First-principles data

| formula | symmetry | system | functional | remark | result |
|---|---|---|---|---|---|
| Ca1 P2 Sr2 | #36 | at 600 K | r2SCAN+rVV10 | - | lattice thermal conductivity κL in the a direction 1.2 W m-1 K-1; LTC along the b-axis 0.97 W m-1 K-1; κ_lat (c axis) 0.98 W m-1 K-1 |
| O6 Sc3 Zr1 | #11 | at 300 K | DFT-r2SCAN | metallic, and in good metals electrons carry most of the heat; the lattice part leaves out scattering by electrons, so may be too high | lattice component of thermal conductivity (κl) 9.2 W m-1 K-1; isotopically pure κph 9.2 W m-1 K-1; lattice thermal conductivity at a grain size of 100 nm 6.7 W m-1 K-1; phonon thermal diffusivity 3.2 mm²/s; CV 2.88 MJ/(m³ K); heat-capacity-weighted relative anharmonic linewidth (% of phonon frequency) 1.2 |
| Co1 Cr1 O4 | #63 | at 600 K | r2SCAN+U | - | lattice thermal conductivity κL in the a direction 5.2 W m-1 K-1; LTC along the b-axis 3.6 W m-1 K-1; κ_lat (c axis) 3.6 W m-1 K-1 |
| Ba1 O6 Te1 Ti1 | #149 | at 600 K | DFT-r2SCAN | - | lattice thermal conductivity κL in the a direction 3.0 W m-1 K-1; LTC along the b-axis 3.0 W m-1 K-1; κ_lat (c axis) 1.7 W m-1 K-1 |
| Bi1 Cs2 Na1 | #194 | at 300 K | r2SCAN+rVV10 | - | lattice component of thermal conductivity (κl) 0.65 W m-1 K-1; isotopically pure κph 0.65 W m-1 K-1; lattice thermal conductivity at a grain size of 100 nm 0.54 W m-1 K-1; phonon thermal diffusivity 0.73 mm²/s; CV 0.88 MJ/(m³ K); heat-capacity-weighted relative anharmonic linewidth (% of phonon frequency) 2.9 |
| Ba3 Nb2 O9 Zn1 | #164 | at 600 K | DFT-r2SCAN | - | lattice thermal conductivity κL in the a direction 2.3 W m-1 K-1; LTC along the b-axis 2.3 W m-1 K-1; κ_lat (c axis) 2.0 W m-1 K-1 |
| Se4 Sr5 Te1 | #87 | at 600 K | r2SCAN+rVV10 | - | lattice thermal conductivity κL in the a direction 3.4 W m-1 K-1; LTC along the b-axis 3.4 W m-1 K-1; κ_lat (c axis) 3.7 W m-1 K-1 |
| CaAg2V4O12 | P4/nbm | at 300 K | DFT-r2SCAN | - | lattice component of thermal conductivity (κl) 1.7 W m-1 K-1; isotopically pure κph 1.7 W m-1 K-1; lattice thermal conductivity at a grain size of 100 nm 1.5 W m-1 K-1; phonon thermal diffusivity 0.76 mm²/s; CV 2.23 MJ/(m³ K); heat-capacity-weighted relative anharmonic linewidth (% of phonon frequency) 3.4 |
| MgMn2V2O8 | Amm2 | at 300 K | r2SCAN+U | - | lattice component of thermal conductivity (κl) 3.2 W m-1 K-1; isotopically pure κph 3.2 W m-1 K-1; lattice thermal conductivity at a grain size of 100 nm 2.5 W m-1 K-1; phonon thermal diffusivity 1.3 mm²/s; CV 2.50 MJ/(m³ K); heat-capacity-weighted relative anharmonic linewidth (% of phonon frequency) 3.4 |
| O4 Pt1 Ti1 | #109 | at 300 K | DFT-r2SCAN | - | lattice thermal conductivity κL in the a direction 14 W m-1 K-1; LTC along the b-axis 14 W m-1 K-1; κ_lat (c axis) 16 W m-1 K-1 |
| Cs2Ag2ThSe4 | C2/m | at 300 K | r2SCAN+rVV10 | - | lattice thermal conductivity κL in the a direction 1.1 W m-1 K-1; LTC along the b-axis 1.4 W m-1 K-1; κ_lat (c axis) 0.72 W m-1 K-1 |
| Ag1 As1 O6 Se1 | #149 | at 600 K | DFT-r2SCAN | - | lattice thermal conductivity κL in the a direction 4.1 W m-1 K-1; LTC along the b-axis 4.1 W m-1 K-1; κ_lat (c axis) 0.80 W m-1 K-1 |
| NbO(PO4) | Pna21 | at 300 K | DFT-r2SCAN | - | lattice thermal conductivity κL in the a direction 1.5 W m-1 K-1; LTC along the b-axis 1.6 W m-1 K-1; κ_lat (c axis) 2.4 W m-1 K-1 |
| Ni2Co(PO4)2 | P21 | at 300 K | r2SCAN+U | - | lattice thermal conductivity κL in the a direction 5.1 W m-1 K-1; LTC along the b-axis 7.8 W m-1 K-1; κ_lat (c axis) 5.0 W m-1 K-1 |
| Cd1 Mg1 S2 | #166 | at 300 K | DFT-r2SCAN | - | lattice thermal conductivity κL in the a direction 2.9 W m-1 K-1; LTC along the b-axis 2.9 W m-1 K-1; κ_lat (c axis) 2.5 W m-1 K-1 |
| Ba4 O8 Rh1 Sb1 | #65 | at 600 K | DFT-r2SCAN | - | lattice component of thermal conductivity (κl) 2.0 W m-1 K-1; isotopically pure κph 2.0 W m-1 K-1; lattice thermal conductivity at a grain size of 100 nm 1.7 W m-1 K-1; phonon thermal diffusivity 0.81 mm²/s; CV 2.50 MJ/(m³ K); heat-capacity-weighted relative anharmonic linewidth (% of phonon frequency) 7.8 |
| Cl6 Cr1 Rb3 | #167 | at 300 K | r2SCAN+U+rVV10 | - | lattice component of thermal conductivity (κl) 0.73 W m-1 K-1; isotopically pure κph 0.74 W m-1 K-1; lattice thermal conductivity at a grain size of 100 nm 0.60 W m-1 K-1; phonon thermal diffusivity 0.57 mm²/s; CV 1.28 MJ/(m³ K); heat-capacity-weighted relative anharmonic linewidth (% of phonon frequency) 4.5 |
| Os1 S1 Sb1 | #14 | at 300 K | DFT-r2SCAN | - | lattice thermal conductivity κL in the a direction 30 W m-1 K-1; LTC along the b-axis 24 W m-1 K-1; κ_lat (c axis) 30 W m-1 K-1 |
| La3MnInS7 | P63 | at 300 K | DFT-r2SCAN | - | lattice component of thermal conductivity (κl) 1.3 W m-1 K-1; isotopically pure κph 1.4 W m-1 K-1; lattice thermal conductivity at a grain size of 100 nm 0.97 W m-1 K-1; phonon thermal diffusivity 0.84 mm²/s; CV 1.61 MJ/(m³ K); heat-capacity-weighted relative anharmonic linewidth (% of phonon frequency) 3.0 |
| TlTbS2 | R-3m | at 300 K | r2SCAN+rVV10 | - | lattice component of thermal conductivity (κl) 2.1 W m-1 K-1; isotopically pure κph 2.1 W m-1 K-1; lattice thermal conductivity at a grain size of 100 nm 1.6 W m-1 K-1; phonon thermal diffusivity 1.4 mm²/s; CV 1.52 MJ/(m³ K); heat-capacity-weighted relative anharmonic linewidth (% of phonon frequency) 3.8 |
| O4 V1 Zr1 | #12 | at 600 K | r2SCAN+U | - | lattice thermal conductivity κL in the a direction 3.2 W m-1 K-1; LTC along the b-axis 3.7 W m-1 K-1; κ_lat (c axis) 2.7 W m-1 K-1 |
| Ca3SiO5 | P63mc | at 600 K | DFT-r2SCAN | - | lattice thermal conductivity κL in the a direction 1.9 W m-1 K-1; LTC along the b-axis 1.9 W m-1 K-1; κ_lat (c axis) 2.0 W m-1 K-1 |
| Au2 Ca1 O16 S4 | #12 | at 600 K | DFT-r2SCAN | - | lattice component of thermal conductivity (κl) 1.4 W m-1 K-1; isotopically pure κph 1.4 W m-1 K-1; lattice thermal conductivity at a grain size of 100 nm 1.3 W m-1 K-1; phonon thermal diffusivity 0.56 mm²/s; CV 2.47 MJ/(m³ K); heat-capacity-weighted relative anharmonic linewidth (% of phonon frequency) 4.8 |
| Sr2AgF6 | Cmce | at 300 K | DFT-r2SCAN | - | lattice thermal conductivity κL in the a direction 3.0 W m-1 K-1; LTC along the b-axis 3.3 W m-1 K-1; κ_lat (c axis) 3.2 W m-1 K-1 |
| Ba4Mn3ScO12 | R-3m | at 300 K | r2SCAN+U | - | lattice component of thermal conductivity (κl) 4.1 W m-1 K-1; isotopically pure κph 4.1 W m-1 K-1; lattice thermal conductivity at a grain size of 100 nm 2.9 W m-1 K-1; phonon thermal diffusivity 1.6 mm²/s; CV 2.51 MJ/(m³ K); heat-capacity-weighted relative anharmonic linewidth (% of phonon frequency) 1.7 |
| O3 Te1 | #62 | at 300 K | DFT-r2SCAN | - | lattice component of thermal conductivity (κl) 41 W m-1 K-1; isotopically pure κph 43 W m-1 K-1; lattice thermal conductivity at a grain size of 100 nm 22 W m-1 K-1; phonon thermal diffusivity 16 mm²/s; CV 2.52 MJ/(m³ K); heat-capacity-weighted relative anharmonic linewidth (% of phonon frequency) 0.77 |
| Nb2 O4 Sr1 | #57 | at 300 K | DFT-r2SCAN | - | lattice component of thermal conductivity (κl) 21 W m-1 K-1; isotopically pure κph 21 W m-1 K-1; lattice thermal conductivity at a grain size of 100 nm 14 W m-1 K-1; phonon thermal diffusivity 8.9 mm²/s; CV 2.36 MJ/(m³ K); heat-capacity-weighted relative anharmonic linewidth (% of phonon frequency) 0.48 |
| Mn1 Nd2 Ni1 O6 | #14 | at 600 K | r2SCAN+U | - | lattice thermal conductivity κL in the a direction 3.3 W m-1 K-1; LTC along the b-axis 2.7 W m-1 K-1; κ_lat (c axis) 3.3 W m-1 K-1 |
| ZnCo3F8 | C222 | at 300 K | r2SCAN+U | - | lattice component of thermal conductivity (κl) 4.3 W m-1 K-1; isotopically pure κph 4.3 W m-1 K-1; lattice thermal conductivity at a grain size of 100 nm 3.3 W m-1 K-1; phonon thermal diffusivity 1.6 mm²/s; CV 2.72 MJ/(m³ K); heat-capacity-weighted relative anharmonic linewidth (% of phonon frequency) 3.4 |
| FeBO3 | Pnma | at 600 K | r2SCAN+U | - | lattice component of thermal conductivity (κl) 5.5 W m-1 K-1; isotopically pure κph 5.6 W m-1 K-1; lattice thermal conductivity at a grain size of 100 nm 4.5 W m-1 K-1; phonon thermal diffusivity 1.4 mm²/s; CV 3.79 MJ/(m³ K); heat-capacity-weighted relative anharmonic linewidth (% of phonon frequency) 3.1 |
| BaPbGeO4 | P212121 | at 600 K | DFT-r2SCAN | - | lattice thermal conductivity κL in the a direction 0.79 W m-1 K-1; LTC along the b-axis 0.72 W m-1 K-1; κ_lat (c axis) 0.92 W m-1 K-1 |
| Cl1 N1 U1 | #129 | at 600 K | DFT-r2SCAN | - | lattice thermal conductivity κL in the a direction 4.2 W m-1 K-1; LTC along the b-axis 4.2 W m-1 K-1; κ_lat (c axis) 0.44 W m-1 K-1 |